DFT results

| compound | symmetry | case | theory | result |
|---|---|---|---|---|
| YAl5N6 | P3m1 | +4.5% biaxial strain in the (11-20) plane, other dimensions held | LDA | calculated band gap 2.41 eV |
| Ta2Nb2WP5 | R-3m | - | PBEsol | volume 15.7 Å³/atom |